DFT results

We ran r²SCAN ΔSCF on r²SCAN+rVV10 geometries on an N atom (in C6H18HfN3; bonded to 2 C and Hf, and to Ti of the surface; one of 2 alike) of reacted Hf(NMe2)4 (split into C6H18HfN3 (on O and Ti) and C2H6N (on Ti)) on clean rutile TiO₂(110) (0.87 nm⁻² coverage) (remark: its lab check passed, but had no case like this; other products may be lower) and found that its N 1s core ionization energy (relative to the vacuum level of the surface with no adsorbate, calibrated using one experimental peak) is 403.91 eV.
We ran DD-PBE0 on HSE06 geometries on cobalt at the titanium position (Co(Ti)) in tetragonal strontium titanium oxide (space group I4/mcm) (charge -2, spin 3/2, about Ci symmetry, nucleus: Ti with 6 O at 1.81 to 2.05 Å, 3.86 Å from the atom with the most spin, mean of 4 alike) (remark: not checked against measurements; some of the distortion may be the host's own) and found that its ⁴⁷Ti quadrupolar coupling constant is -19.1 MHz.
When ZrO₂:(Sc,Cl) in the polar Pca2₁ phase, 3.12% cation-site Sc and 1.56% anion-site Cl (zero stress, single Zr₃₁ScO₆₃Cl SQS, homogeneous polarization switching via Pbcm, O ions crossing the cation planes) is calculated with DFT (PBEsol) (remark: the same calculation in r2SCAN+rVV10 missed its lab check; real films switch at far lower fields), the intrinsic coercive field for forward switching, from the steepest slope of the energy path is 13.1 MV/cm and the Ec (intrinsic, max. path slope, backward) is 13.1 MV/cm.
When a missing oxygen atom near the interface of o-Hf₀.₅Zr₀.₅O₂(100) on a-Al₂O₃ (0.1 Å into the orthorhombic Hf0.5Zr0.5O2 from interface 2, at a site bonded to 1 Al + 1 Hf + 1 Zr) is calculated with HSE06 hybrid DFT (remark: one site in one model; a metastable level; this method missed its lab check; includes rebonding), the vertical level for charge +1 → 0 above the VBM of orthorhombic Hf₀.₅Zr₀.₅O₂ is 5.52 eV, the energy gained by relaxing the defect in charge state 0 from the geometry of charge state +1 is 1.56 eV, the vertical level for charge 0 → +1 above the VBM of orthorhombic Hf₀.₅Zr₀.₅O₂ is 2.30 eV, the energy gained by relaxing the defect in charge state +1 from the geometry of charge state 0 is 1.66 eV and the total mass-weighted displacement, +1/0 is 7.9 amu^½ Å.
We ran rev-vdW-DF2//r²SCAN+rVV10 on the removal of one surface atom as GeCl2(g) on Ge(100) slab with Cl surface coverage of 7.8 atoms per square nanometre, built from the bare p(2×2) surface with buckled dimers (lateral cell area of 1.28 nm²) (remark: not checked against measurements; a rebuilt layer, which a real surface needn't reach; an upper bound) and found that its ΔE_removal at the most favorable site found, with any ligands drawn from the surface is 0.65 eV.
When the etch step (*O)2SiF2 + HF(g) → (*O)SiF3 + *OH (HF breaking the Si-O back bond; once the site has reacted with 1 HF) on α-SiO₂ (quartz) (101̄0) with 7.6 vicinal Si–OH per nm² (periodic slab with a lateral area of 1.31 nm²) is calculated with r²SCAN+rVV10 (remark: charges from the smooth valence density), the QTAIM charge of the reacting Si atom in the transition state is 3.28 e, the QTAIM charge of the reacting O atom in the transition state is -1.56 e, the QTAIM charge of the reacting F atom in the transition state is -0.79 e and the QTAIM charge of the reacting H atom in the transition state is 0.69 e.
We ran r²SCAN+rVV10 on the band of the symmetric W-F stretch of F bonded to W (one mode per cell) at the reacting site after the step O-WF5* + H2O → O-WF4(OH)* + HF (earlier: WF6 binds at O-H and loses F as HF) on amorphous InGaZnO₄ surface with 6.9 OH groups per nm² (lateral cell size 1.2 nm²) (remark: such values missed their lab check in r2SCAN+rVV10; one small patch, and a learned potential made the glass; the product may have lower forms) and found that its harmonic frequency ω is 654 1/cm and its harmonic band position after H → D exchange is 652 1/cm.
We ran r2SCAN meta-GGA on an O atom (neighbours In at 2.11 Å (which has 5 O), In at 2.15 Å (5 O), In at 2.19 Å (6 O); 2.65 Å from the defect) at an O vacancy with one H 2.0 Å away (charge 0; as H on metal; the missing O was bonded to 3 In and 1 Zn; the metals nearest to the vacant site are In at 1.9 Å, Ga at 1.9 Å, In at 2.5 Å, In at 3.0 Å and Zn at 3.0 Å) in amorphous In-Ga-Zn oxide (In:Ga:Zn = 4:1:1) (remark: a learned potential made the glass; the structure isn't a minimum in HSE06; it may ionize in a larger cell; this form is never the stable one in HSE06) and found that its integrated s spin density within the atom's PAW sphere is 0.004 electrons and its p spin population ρp inside the atom's PAW sphere is 0.071 electrons.
We ran rev-vdW-DF2 on Ru(EtCp)2 adsorbed on Al-terminated RuAl(100) precovered with 1.9 CH3CH(CH2)CH3 per nm² (simulation cell of 1.61 nm² in the surface plane) (remark: this method missed its lab check on clean surfaces) and found that its adsorption energy E_ads (negative = bound) is -1.14 eV and its change in adsorption energy relative to the clean surface (positive = weaker binding) is -0.39 eV.
We ran HSE06 on r²SCAN+rVV10 geometries on the layered hexagonal polymorph of AlN (kept unbuckled) with yttrium on 25% of all metal sites and every other basal plane left dopant-free (supercell of Al₃₆Y₁₂N₄₈, σij = 0 for all components) (remark: not checked against measurements) and found that its VBM relative to wurtzite, aligned at the anions is 0.48 eV and its conduction band minimum relative to that of the wurtzite phase, anion-aligned is -0.45 eV.
When interphase-boundary diffusion of Mg along the coincidence-matched Cu(111)/Ti(0001) interface (coincidence lattice with 4:3 surface cells, θ = 30°, ε(Ti) = -0.6%, -0.6%) is calculated with RPBE (remark: the same calculation in r2SCAN missed its lab check; an idealized interface), the E(substitutional Mg) − E(most stable Mg state there) is 0.00 eV, the energy of the Mg_Cu–v_Cu pair above the most favourable Mg configuration there is 0.55 eV and the interstitial or interstitialcy Mg defect energy, with the most stable Mg state there as zero is 0.69 eV.
We ran HSE06 on r²SCAN+rVV10 geometries on t-phase Hf₀.₂₅Zr₀.₇₅O₂ (P42/nmc) with 3.12% Sr (cation-site basis) and 1.56% compensating O vacancies (O-site basis) (stress-free, Zr₂₄Hf₇SrO₆₃ SQS supercell, one configuration) (remark: the same calculation in r2SCAN+rVV10 missed its lab check) and found that its relative energy (polar Pca2_1 phase = 0) is 26.6 meV per formula unit.
When one Ar atom in SnO₂ glass (at one cell's bottleneck, in a ring of 5 Sn and 5 O atoms, centred 1.46 Å from the nearest atom of the undisturbed glass, closest contact Ar to O 2.46 Å, at the transition state) is calculated with r²SCAN+rVV10 (remark: a learned potential made the glass; bonds of the glass change), the highest harmonic frequency from the guest-only partial Hessian is 320 1/cm and the 2nd highest harmonic vibrational wavenumber of the guest in the rigid glass is 240 1/cm.
When the Ta_Mo + O_i defect complex in molybdenum (space group Im3̄m) (108-atom host supercell) is calculated with r2SCAN meta-GGA (remark: not checked against measurements; only an order of magnitude, with no vibrational entropy), the log10 of the equilibrium association constant K = [XY]/([X][Y]) in dilute solution at 100 °C (pair and free-solute concentrations per host atom) is 4.5 and the log10 of the equilibrium association constant K = [XY]/([X][Y]) in dilute solution at 400 °C (pair and free-solute concentrations per host atom) is 2.8.
We ran r²SCAN+rVV10//rev-vdW-DF2 on NH₃ on Ru(0001) with 6.9 preadsorbed Cl atoms per nm² (simulation cell of 1.02 nm² in the surface plane) (remark: the same calculation in rev-vdW-DF2 missed its lab check on clean surfaces) and found that its adsorption energy E_ads (negative = bound) is -1.27 eV and its change in adsorption energy relative to the clean surface (positive = weaker binding) is 0.03 eV.
We ran rev-vdW-DF2//r²SCAN+rVV10 on hexafluorobutadiene adsorbed on GaN(0001), with OH on three in four of the top Ga atoms and H2O on the rest (coverage 0.95 per nm², reacted: split into C4H2OF5 (with H2O from the surface, on O) and F (on Ga), 1 C-F bond opened) (remark: not checked against measurements; the slab has an unscreened polarization field; the surface is metastable, as it has a lower form; other products may be lower) and found that its adsorption energy of the reacted state relative to the gas-phase molecule (negative if exothermic) is -2.48 eV.
When a Zn atom (bonded to 3 O; to 4 O without the defect; 3.82 Å from the defect) at interstitial H (charge -1; as a hydroxyl; nearest metals Zn at 2.5 Å, Zn at 2.5 Å, In at 2.7 Å, Zn at 2.7 Å and Zn at 2.8 Å) in a-In–Ga–Zn–O with cation ratio In:Ga:Zn = 1:1:4 is calculated with LAK on r²SCAN geometries (remark: such values missed their lab check; a learned potential made the glass; metals trap two of the electrons, and in HSE06 such forms are almost never as stable as charge +1; includes a lasting rearrangement of the glass), the ⁶⁷Zn NQCC (C_Q) is 50.9 MHz.
We ran r²SCAN on r²SCAN+rVV10 geometries on a surface Ni atom (bonded to 9 Ni, and to C of the adsorbate; 0.1 Å above the adsorbate-free surface's top heavy atom; one of 6 alike) beside reacted Mo(CO)6 (split into C5MoO5 (on Ni) and CO (on Ni)) on uncovered (111) face of nickel (1.20 nm⁻² coverage) (remark: other products may be lower) and found that its net Bader charge of the nickel atom in the ground state is 0.10 e, its net Bader charge of the core-ionized nickel atom, core-hole charge included is 0.26 e, its on-site spin magnetic moment μs of Ni (ground state, no core hole) is 0.39 μ_B, its local spin moment of Ni in the presence of the core hole is -0.04 μ_B and its difference between the highest and lowest initial-state Ni 2p3/2 shifts of like atoms is 0.18 eV.
When the aqueous [Sc(C₁₀H₁₂N₂O₈)(H₂O)]⁻ ion (distorted pentagonal bipyramidal, singlet, ligand bound by 2 amine N and 4 carboxyl O; ligand, in any protonation state: ethylenediaminetetraacetate) is calculated with B3LYP-D4/C-PCM with no outer waters, the O-H bond distance (most positive H) is 0.970 Å, the vibrational zero-point energy is 690.3 kJ mol⁻¹ and the number of atoms directly bonded to the scandium atom is 7.
When Pb on Zn's site in MgZnSe2 (space group P-4m2) (an ordered alloy) is calculated with DD-RSH-CAM, the no-phonon line energy for electron trapping by the defect in charge state +1 is 2.22 eV, the relaxation energy E_rel (electron capture, initial charge +1) is 0.41 eV, the mean energy of the phonons coupled to electron capture by a center of charge +1 is 27 meV, the lower limit of the Huang-Rhys parameter for electron capture at q = +1 is 15.1, the classical ΔEb for nonradiative electron capture at charge +1 is 2.02 eV and the PL band maximum ħω_max for radiative capture of a CBM electron in charge state +1 is 1.82 eV.
When a Zn atom (bonded to 4 O at 1.93 to 2.06 Å) in amorphous In-Ga-Zn oxide (In:Ga:Zn = 3:2:1) (defect-free, quenched sample 8) is calculated with r²SCAN with semicore states (remark: such values missed their lab check; a learned potential made the glass), the ⁶⁷Zn NQCC (C_Q) is -20.7 MHz.
When a free-standing rutile (P42/mnm) TiO₂(110) slab with 6 cation layers (p(2×1), clean surfaces, 2 Dy on Ti sites plus 1 O vacancy per 38 Å², dopants one cation layer below the surface) is calculated with r²SCAN+rVV10 (remark: not checked against measurements; the k-mesh can miss a band edge; 4f levels left out), the IE (dopant-side face) is 7.94 eV, the ionisation energy of the far face is 7.68 eV, the electron affinity (EA) at the face closest to the dopants is 5.53 eV, the χ (surface far from the dopants) is 5.27 eV and the theoretical VBM–CBM gap (counting any surface states) is 2.41 eV.
When an iron interstitial (Feᵢ) in magnesium aluminum oxide spinel is calculated with DD-RSH-CAM (remark: a lower state may be missing; a charge may not be stable; this method missed its lab check), the minimum stable charge q_min is -2 e.
When the recoil ejection of Al from the surface of (111)-oriented aluminum with 29.0 × 10¹⁴ hydrogen atoms/cm² added to its bare surface (kick along the outward normal to the Al atom, which has 6 Al-H and 1 Al-Al bonds to the surface and lies 1.93 Å below the highest atom, 0.83 nm² cell at 0 K, one trajectory after a recoil of 6.317 eV) is calculated with r²SCAN molecular dynamics, the rise in potential energy 87.12 fs into the simulation is 3.95 eV, the rise in potential energy 118.08 fs into the simulation is 4.50 eV and the rise in potential energy 161.26 fs into the simulation is 4.60 eV.